Crystal, Space group, System, Theory, Remark, Result
Si on Ti's site in a stack of amorphous HfO2 between TiN(001) electrodes, -, "in the electrode's outer plane at interface 1, at a site bonded to 5 N + 1 O, 8.6×10¹³ per cm²", LAK, one site in one model, net Bader charge of the Si atom 3.14 e
MgZnO2 (magnesium zinc oxide), "Pmc21, No. 26", "Si at an interstitial site (Si_i), atomically ordered alloy", r2SCAN, -, Bader charge of the Si atom in charge state +4 3.30 e; Bader charge of the Si atom in charge state +2 2.37 e